DFT results

LDA on r2SCAN+rVV10 geometries gives a free-standing (010) slab of polar orthorhombic (Pca21) Hf₀.₅Zr₀.₅O₂ with 6 cation layers (polar axis c, Hf and Zr in alternate planes, 2×1 cell, bare, doped with 2 Gd for Hf and 1 O vacancy per 53 Å² cell, dopants in the second cation layer) (remark: the same calculation in r2SCAN+rVV10 missed its lab check; includes a move of the O vacancy to the surface; the doped film is only metastable with the dopants in the middle; includes a rearrangement of a face with the dopants in the middle) a dopant segregation energy ΔE_seg from the slab centre (negative when favoured) of 0.027 eV per Gd.
DFT-r2SCAN predicts that an O atom (bonded to 2 In and 2 Ga at 1.92 to 2.24 Å) in amorphous multicomponent oxide with In, Ga and Zn cations in a mole ratio of 3:2:1 (melt-quench model no. 7, without defects) (remark: such values missed their lab check; a learned potential made the glass) has a nuclear quadrupole coupling constant C_Q of ¹⁷O of 3.42 MHz and a η (EFG) of 0.50.
r2SCAN-D4//rev-vdW-DF2 predicts that solid Os(C12H13)(C5Me5) (C12H13 has SMILES CC1(C)C=CC=C2C=CC=C[C-]21) (molecular solid, P21/c, 4 f.u. per primitive cell, assumed isostructural with the ruthenium analogue) (remark: the same calculation in rev-vdW-DF2 missed its lab check on differences between like compounds) has a sublimation energy excluding zero-point and thermal contributions of 103.2 kJ/mol, an enthalpy of sublimation at 298 K, estimated as the static sublimation energy minus 2RT of 98.2 kJ/mol and a D4 dispersion correction to the static sublimation energy of 77.5 kJ/mol.
optB88-vdW//rev-vdW-DF2 gives CN adsorbed on Ni-terminated δ-Ni₂Si(100) (axes b < a < c) precovered with 7.6 Si per nm² (lateral cell area: 1.05 nm²) (remark: the same calculation in rev-vdW-DF2 missed its lab check on clean surfaces) a formation energy E_f with respect to gaseous CH₄, NH₃ and H₂ of 2.49 eV and a change in adsorption energy relative to the clean surface (positive = weaker binding) of 0.61 eV.
HISS + one-dimensional multiphonon theory with HSE06 coupling predicts that a Sb-for-Zn substitution (Sb_Zn) in zinc oxide (ZnO) (total magnetization (μB): 0 for q = +3, 1 for q = +2, metastable minimum for q = +2) (remark: one charge is never the lowest (negative U); from an extrapolated curve; near or past the s-wave limit, so it only shows fast capture; such values missed their lab check badly, and real capture can be far faster) has a σn(T = 300 K) for direct multiphonon capture of an electron at a defect of charge +3 of 2.2e-11 cm².
RPBE//rev-vdW-DF2 predicts that the reaction SiF4* → SiF3* + F* on Si-terminated IrSi(011) (axes b < a < c) precovered with 5.1 Cl per nm² (1.57 nm² cell) (remark: the layer rearranges into a higher form than its reference, and a lower one may exist) has an Ea,rev (from separately adsorbed products) of 1.22 eV, an apparent activation energy relative to the gas-phase reactant of 2.48 eV and an ETS(covered) − ETS(clean), both relative to the gas phase of 1.47 eV.
rev-vdW-DF2 predicts that the band of the antisymmetric N-H stretch of hydrogen-bonded NH2 bonded to Hf and Si (mixed with the N-H stretch of weakly hydrogen-bonded NH2 bonded to Hf and Si; one mode per cell) at the reacting site after the step N-H* + HfI4 → N-HfI3* + HI on β-Si₃N₄(0001) covered with NH₂ (6.0 nm⁻²) and NH (6.0 nm⁻²) (A_cell = 1.5 nm²) (remark: such values missed their lab check in r2SCAN+rVV10; the product may have lower forms) has a ν̃_harm of 3375 cm^-1.
DFT-HSE06 gives the vacancy-Sc pair (V_O–Sc_Hf) in monoclinic HfO₂ (oxygen site having 4 hafnium neighbours, mean distance 2.20 Å, excess of spin-up over spin-down worth 1 μB at charge 0 and 0 μB at charge -1, charge 0 relaxed to a metastable form) (remark: such values missed their lab check) a relaxation energy in charge state 0, from the equilibrium geometry of charge state -1 of 0.99 eV, a S (q = 0, from the q = -1 geometry) of 29, an effective phonon energy at charge 0, 0/-1 configuration coordinate of 27 meV, a relaxation energy in charge state -1, from the equilibrium geometry of charge state 0 of 0.98 eV, a S (q = -1, from the q = 0 geometry) of 28 and an effective phonon energy at charge -1, 0/-1 configuration coordinate of 28 meV.